Computed values

Formula  Space group  Case  Theory  Remark  Result
monoclinic zirconium dioxide  P21/c, #14  missing Zr atom, charge -3, spin 1/2, about C1 symmetry, nucleus: Zr with 7 O at 2.07 to 2.25 Å, 3.2 Å from the atom with the most spin  PBEsol on HSE06 geometries  this charge is never the stable one  C_Q(⁹¹Zr) -19.8 MHz; net spin within the atom's Voronoi cell -0.002 electrons
ordered Hf0.5Zr0.5O2  Pc, #7  Cu incorporated on the Hf sublattice, polar orthorhombic phase, Hf and Zr in alternate (001) planes, charge +2, spin 3/2, about C1 symmetry, nucleus: Zr with 7 O at 2.02 to 2.27 Å, 4.8 Å from the atom with the most spin  r2SCAN on HSE06 geometries  not checked against measurements; a lower, rearranged state exists  C_Q(⁹¹Zr) -36.7 MHz